Compound, Space group, System, Method, Remark, Result, measured
hexagonal Co1 In9 K1 Ni1, "P-6m2, No. 187", -, DFT-PBEsol, -, a 8.650 Å; c 4.266 Å; crystal density 7.147 g cm⁻³; average nearest-neighbor distance 2.770 Å; smallest first-neighbour distance of indium 2.494 Å; longest In–neighbour distance in the first coordination sphere 3.267 Å, -
orthorhombic Si1 Sn1, "Pmma, No. 51", under biaxial strain of -1.5% in the (001) plane, RPBE, doubtful, density of electronic states g(E) within roughly 0.2 eV on either side of the Fermi level 0.083 states/eV per atom, -
tetragonal MnCr2O4 (manganese(II) chromite), "I41md, No. 109", -, WC, -, maximum local spin moment 4.262 Bohr magnetons, -
HfWO5, Pm, -, DFT-PBEsol, -, V/N 13.6 Å^3/atom, -
Sb2Te3, -, "sheet, -1.5% biaxial strain in its plane", DFT-PBE, -, ΔE vs. the undeformed cell 3.953 meV/atom; avg. in-plane σ2D (tension > 0) -1.196 N/m, -
tetragonal N5 Ru8, "P4/mmm, No. 123", -, DFT (LDA), -, calculated energy gap 0.00 eV, -
hawleyite (cadmium(II) sulfide), -, -, r²SCAN+D4, -, calculated minimum direct band gap 1.571 eV, "band gap 2.42 eV (sphalerite, 298 K)"
WReS2Te2, P3m1, -, rVV10, -, V/N 22.2 Å^3/atom, -
orthorhombic Re1 W3, "Immm, No. 71", "uniaxial [010] strain of +1.6%, laterally clamped", SCAN, -, density of electronic states g(E) within roughly 0.2 eV on either side of the Fermi level 0.594 states/eV per atom; Fermi-surface average of vF 6.610 10⁵ m/s, -
CdI2-type hafnium disulphide, -, under biaxial strain of +1% in the (0001) plane, PBE+D3(BJ), -, low-frequency dielectric constant 30.1, "unstrained HfS2 (P-3m1): static permittivity 23.1 (in the basal plane, infrared reflectivity)"
layered lithium cobaltate, "R-3m, No. 166", -, DFT-PBE, -, minimum optical phonon frequency ω_min at the Γ point (imaginary modes negative) 222.0 cm-1, -
Br4 Cd1 Mg1, -, two-dimensional structure, PBE+D3, -, ionization potential (IP) 7.05 eV, -
rhombohedral Al2 As1 P1, "R3m, No. 160", under biaxial strain of -2.4% in the (0001) plane, HSE06@PBE, -, calculated minimum direct band gap 2.877 eV, -
orthorhombic Au1 Pb2 Sn2, "Ccc2, No. 37", under biaxial strain of +2% in the (001) plane, DFT-r2SCAN, -, a 6.881 Å; unit cell dimension b 12.34 Å; c 6.550 Å; crystal density 10.14 g cm⁻³; average nearest-neighbor distance 2.938 Å; smallest first-neighbour distance of gold 2.883 Å, -
fluorite-type nickel disilicide, -, at 3 GPa, GFN1-xTB (tight binding), without LO-TO splitting, highest-frequency Γ mode without LO–TO splitting 213 cm-1, -
orthorhombic Fe3 Ni1 Pd1 Pt1, "Pmm2, No. 25", -, DFT-r2SCAN, -, density of electronic states g(E) within roughly 0.2 eV on either side of the Fermi level 0.547 states/eV per atom; spin polarization P close to the Fermi level -57.29 %; maximum local spin moment 3.361 Bohr magnetons, -